{"formula": "bare W(110)", "case": "Ti atom (in Br2Ti; bonded to 2 Br, and to 4 W of the surface) of reacted TiBr4 (split into Br2Ti (on W) and 2 × Br (on W)), coverage 0.88 per nm²", "xc": "PBEsol ΔSCF on r2SCAN+rVV10 geometries", "remark": "its lab check passed, but had no case like this; its calibration, in a metal, may not carry over; other products may be lower; less sure for a transition metal in a compound", "core-level Ti 2p3/2 binding energy (from the Fermi level, calibrated to one measured line) [eV]": 454.15}